{"compound": "Ga3IrSeS2", "space_group": "Cm", "system": "gap: HSE06, wavelength: 589, thickness: 500", "method": "r2SCAN+rVV10 with independent particles and HSE06's gap, where absorption reaches 1 per μm", "remark": "by direct transitions alone, 0.35 eV above the indirect gap", "optical absorption edge taken at α = 1 μm⁻¹ [eV]": 2.73}
{"compound": "rhombohedral Sr2Li2As2Te", "space_group": "R-3m, #166", "system": "gap: own, wavelength: 589, thickness: 500", "method": "PBE with independent particles and PBE's gap, where absorption reaches 1 per μm", "optical absorption edge taken at α = 1 μm⁻¹ [eV]": 0.91}
{"compound": "monoclinic Sb2SiS3F4", "space_group": "C2, #5", "method": "r2SCAN+rVV10 with independent particles and HSE06's gap, where absorption reaches 1 per μm", "remark": "by direct transitions alone, 0.32 eV above the indirect gap", "optical absorption edge taken at α = 1 μm⁻¹ [eV]": 3.18}
{"compound": "rhombohedral Lu2CCl2", "space_group": "R-3m, #166", "method": "r2SCAN+D4 with independent particles and r2SCAN+D4's gap, where absorption reaches 1 per μm", "remark": "by direct transitions alone, 0.14 eV above the indirect gap", "optical absorption edge taken at α = 1 μm⁻¹ [eV]": 1.35}
{"compound": "orthorhombic CuNaO2", "space_group": "Cmcm, #63", "method": "r2SCAN with independent particles and HSE06's gap, where absorption reaches 1 per μm", "remark": "by direct transitions alone, 0.73 eV above the indirect gap", "optical absorption edge taken at α = 1 μm⁻¹ [eV]": 3.21}
{"compound": "rhombohedral RbBr2Cl", "space_group": "R3m, #160", "method": "r2SCAN+rVV10 with independent particles and HSE06's gap, where absorption reaches 1 per μm", "remark": "by direct transitions alone, 0.31 eV above the indirect gap", "optical absorption edge taken at α = 1 μm⁻¹ [eV]": 3.50}
{"compound": "tetragonal KCO", "space_group": "I4/mmm, #139", "method": "an independent-particle absorption spectrum (r2SCAN, shifted to HSE06's gap)", "optical absorption edge taken at α = 1 μm⁻¹ [eV]": 4.12, "high-frequency dielectric constant ε∞ in the independent-particle approximation": 2.87, "Abbe value": 31.3, "polarization anisotropy of the absorption onset [eV]": 2.14, "theoretical offset of the absorption edge above Eg [eV]": 0.50}
{"compound": "rhombohedral Hg2PbBr3Cl3", "space_group": "R3, #146", "system": "gap: HSE06, wavelength: 589, thickness: 500", "method": "r2SCAN+rVV10 with independent particles and HSE06's gap, where absorption reaches 1 per μm", "remark": "by direct transitions alone, 0.34 eV above the indirect gap", "optical absorption edge taken at α = 1 μm⁻¹ [eV]": 2.50}
{"compound": "antiperovskite Rb3OBr", "method": "r2SCAN+rVV10 with independent particles and r2SCAN+rVV10's gap, where absorption reaches 1 per μm", "optical absorption edge taken at α = 1 μm⁻¹ [eV]": 0.93}
{"compound": "2H β-GaSe", "method": "r2SCAN with independent particles and vdW-DF-cx's gap, where absorption reaches 1 per μm", "optical absorption edge taken at α = 1 μm⁻¹ [eV]": 1.51}
{"compound": "c-Na3PSe4", "method": "r2SCAN+rVV10 with independent particles and HSE06's gap, where absorption reaches 1 per μm", "remark": "1.21 eV above the gap", "optical absorption edge taken at α = 1 μm⁻¹ [eV]": 3.22}
{"compound": "LiInSe2", "space_group": "R-3m", "method": "r2SCAN+rVV10 with independent particles and r2SCAN+rVV10's gap, where absorption reaches 1 per μm", "remark": "by direct transitions alone, 1.02 eV above the indirect gap", "optical absorption edge taken at α = 1 μm⁻¹ [eV]": 2.27}
{"compound": "monoclinic Sn2NBr", "space_group": "C2/c, #15", "method": "r2SCAN with independent particles and optB86b-vdW's gap, where absorption reaches 1 per μm", "remark": "by direct transitions alone, 1.08 eV above the indirect gap", "optical absorption edge taken at α = 1 μm⁻¹ [eV]": 1.27}
{"compound": "CaMg2P2", "space_group": "P-3m1", "method": "r2SCAN with independent particles and HSE06's gap, where absorption reaches 1 per μm", "remark": "by direct transitions alone, 1.12 eV above the indirect gap", "optical absorption edge taken at α = 1 μm⁻¹ [eV]": 3.21}
{"compound": "beta-ZrNCl", "method": "r2SCAN+D4 with independent particles and r2SCAN+D4's gap, where absorption reaches 1 per μm", "remark": "by direct transitions alone, 1.03 eV above the indirect gap", "optical absorption edge taken at α = 1 μm⁻¹ [eV]": 3.11}
{"compound": "trigonal AsSeI", "space_group": "P3m1, #156", "system": "gap: own, wavelength: 589, thickness: 500", "method": "r2SCAN with independent particles and r2SCAN's gap, where absorption reaches 1 per μm", "remark": "by direct transitions alone, 0.04 eV above the indirect gap", "optical absorption edge taken at α = 1 μm⁻¹ [eV]": 1.49}
{"compound": "monoclinic NaSbSe2", "space_group": "C2/c, #15", "method": "r2SCAN+rVV10 with independent particles and HSE06's gap, where absorption reaches 1 per μm", "remark": "by direct transitions alone, 0.32 eV above the indirect gap", "optical absorption edge taken at α = 1 μm⁻¹ [eV]": 1.15}
{"compound": "monoclinic Na11Si6As5Te22", "space_group": "C2, #5", "system": "gap: HSE06, wavelength: 589, thickness: 30", "method": "r2SCAN+rVV10 with independent particles and HSE06's gap, where absorption reaches 1 per μm", "remark": "by direct transitions alone, 0.12 eV above the indirect gap", "optical absorption edge taken at α = 1 μm⁻¹ [eV]": 1.83}
{"compound": "tetragonal SnSrSeS", "space_group": "I-4m2, #119", "method": "r2SCAN with independent particles and vdW-DF3-opt2's gap, where absorption reaches 1 per μm", "remark": "by direct transitions alone, 0.05 eV above the indirect gap", "optical absorption edge taken at α = 1 μm⁻¹ [eV]": 0.90}
{"compound": "UOCl4", "space_group": "I4/m", "method": "an independent-particle absorption spectrum (r2SCAN+D4, shifted to HSE06's gap)", "remark": "by direct transitions alone, 0.19 eV above the indirect gap", "optical absorption edge taken at α = 1 μm⁻¹ [eV]": 3.09}
{"compound": "orthorhombic ZnK2Te2", "space_group": "Ibam, #72", "method": "r2SCAN+rVV10 with independent particles and HSE06's gap, where absorption reaches 1 per μm", "remark": "by direct transitions alone, 0.41 eV above the indirect gap", "optical absorption edge taken at α = 1 μm⁻¹ [eV]": 3.31}
{"compound": "sulvanite-type TaCu3S4", "space_group": "P-43m, #215", "method": "r2SCAN with independent particles and HSE06's gap, where absorption reaches 1 per μm", "remark": "by direct transitions alone, 0.53 eV above the indirect gap", "optical absorption edge taken at α = 1 μm⁻¹ [eV]": 3.46}
{"compound": "Cs2PdI4", "space_group": "P4/mmm", "method": "r2SCAN+rVV10 with independent particles and HSE06's gap, where absorption reaches 1 per μm", "remark": "by direct transitions alone, 0.85 eV above the indirect gap", "optical absorption edge taken at α = 1 μm⁻¹ [eV]": 2.72}
{"compound": "CuPt-ordered GaAs0.5P0.5", "method": "an independent-particle absorption spectrum (r2SCAN, shifted to HSE06's gap)", "optical absorption edge taken at α = 1 μm⁻¹ [eV]": 2.09, "high-frequency dielectric constant ε∞ in the independent-particle approximation": 9.66, "polarization anisotropy of the absorption onset [eV]": 0.01, "theoretical offset of the absorption edge above Eg [eV]": 0.23}